Simulation summary

crystal  case  theory  remark  peak interlayer shear stress (out of AbbA CbA stacking) [MPa]
an antiparallel bilayer of SnSe2 on GaSe sliding from AbbA BaC to AbbA CbA stacking  sites lettered from the bottom, anions in capitals, strained to a common lattice  LDA  not checked against measurements  424